{"formula": "NaLuF4", "sg": "P3", "case": "(10-11) surface", "xc": "r2SCAN", "specific surface energy [J/m²]": 0.79}
{"formula": "As2 Mg1 Zr1", "sg": "P63mc, No. 186", "case": "compare: mixture", "xc": "LDA", "LDA equilibrium volume [Å³ per atom]": 19.79, "E_f (LDA) [eV atom⁻¹]": -0.873}
{"formula": "Ru1 Y3", "sg": "Pnma, No. 62", "xc": "r2SCAN", "atomic volume [Å³ per atom]": 26.9}
{"formula": "Cu3 Lu1 O6", "sg": "C2/m, No. 12", "xc": "r2SCAN", "compression modulus [GPa]": 130}
{"formula": "Cs1 In2 Rb1 S4", "sg": "C2/c, No. 15", "xc": "r2SCAN", "magnetization M [μB/atom]": 0.00}
{"formula": "orthorhombic silver gallium sulfide", "experiment": "AgGaS2 (I-42d): density = 4.7 g/cm³", "xc": "r2SCAN+rVV10", "calculated density [g/cc]": 4.72, "formation energy with respect to competing phases [meV per atom]": -58, "E_coh per atom [eV atom⁻¹]": 3.71}
{"formula": "magnesium pyrovanadate (Mg2V2O7)", "sg": "P-3, No. 147", "experiment": "Mg2V2O7 (triclinic, P-1): formation enthalpy = -2835.9 kJ/mol (298 K)", "xc": "r2SCAN+rVV10", "formation energy per atom [eV atom⁻¹]": -2.70}
{"formula": "Bi4 Ca4 Nb1 S8 Y7", "sg": "P3m1, No. 156", "case": "(01-11) face", "xc": "r2SCAN", "remark": "on the Ca2Y3Bi2S4 side of (01−11), next to Nb", "r2SCAN E_act for H2_ads dissociation [eV]": 0.34, "transition-state energy ETS for dissociative adsorption of H2 (r²SCAN) [eV]": -0.02}
{"formula": "reidite (ZrSiO4)", "sg": "I41/a", "case": "(001) surface", "xc": "r2SCAN", "ionization potential [eV]": 7.71}
{"formula": "Sc18GeTe28", "sg": "R3", "xc": "r2SCAN+rVV10", "atomic volume [Å³ per atom]": 30.1}
{"formula": "Hf8 In4 N5", "sg": "P-3m1, No. 164", "xc": "r2SCAN", "formation energy per atom [eV atom⁻¹]": -1.25}
{"formula": "Mn1 Zn4 Zr1", "sg": "F-43m, No. 216", "case": "(210) face", "xc": "r2SCAN", "specific surface energy [J/m²]": 1.40}